compound & space group & system & functional & remark & ¹⁷O nuclear quadrupole coupling e²Qq/h [MHz] & site spin magnetisation (Voronoi-cell integration) [electrons] \\
\hline
θ-aluminium oxide & C2/m, #12 & vacancy–H complex (V$_\text{Al}$–H$_\text{i}$), charge -1, spin 1/2, on the Al site with 4 O at a mean 1.77 Å, about Cs symmetry, nucleus: O with 4 Al at 1.80 to 2.02 Å, 2.61 Å from the atom with the most spin, mean of 2 alike & r²SCAN on HSE06 geometries & - & -0.92 & 0.035 \\
baddeleyite-type hafnium dioxide & - & La–Y complex (La$_\text{Hf}$–Y$_\text{Hf}$), charge -1, spin 1/2, about C1 symmetry, nucleus: O with 1 Hf at 2.06 Å, 1 O at 2.13 Å, 1 Y at 2.17 Å and 1 La at 2.30 Å, with the most spin & r²SCAN on HSE06 geometries & this charge is never the stable one & -8.68 & 0.504 \\